| Compound | Symmetry | Case | Theory | Result |
|---|---|---|---|---|
| V₃Se₂Te₂ | C2/m, no. 12 | randomly mixed alloy | DFT-r2SCAN | E_f -0.79 eV atom⁻¹ |
| SrCa₄P₈ | C2/m, no. 12 | point defect C_{P}, crystallographic site 4i, (x, y, z) = (0.45, 0, 0.34) | r2SCAN with HSE06 band edges | PL FWHM (300 K, electron capture, initial charge 0) 0.36 eV |